According to r2SCAN+rVV10, TiOF2 (space group P4/mbm) has a formation energy from the elements of -3.5 eV atom⁻¹. At the r2SCAN meta-GGA level, LuIr3B (space group P-6m2) shows a formation energy from the elements of -0.7 eV atom⁻¹. At the r2SCAN meta-GGA level, LaPt2Al3 (space group P6/mmm) shows a formation energy from the elements of -1.0 eV atom⁻¹. According to r2SCAN meta-GGA, Ti2CsO3F3 (space group No. 80) has a formation energy from the elements of -3.4 eV atom⁻¹. At the HSE06 hybrid DFT level, HfSrN2 (space group No. 129) shows a formation energy from the elements of -1.4 eV atom⁻¹. At the HSE06+D3 level, LuOF (space group No. 129) shows a formation energy from the elements of -4.0 eV atom⁻¹. According to r2SCAN+U, VFe3Mn2O8 (space group No. 8) has a formation energy from the elements of -1.9 eV atom⁻¹. According to r2SCAN+U, LiCrV6O8 (space group C2/m) has a formation energy from the elements of -2.2 eV atom⁻¹.